Computed values

| Crystal | Space group | Theory | Remark | Theoretical least direct gap [eV] |
|---|---|---|---|---|
| HoNaRb<sub>2</sub>F<sub>6</sub> | Fm-3m, cubic | HSE06 | 4f levels left out | 8.85 |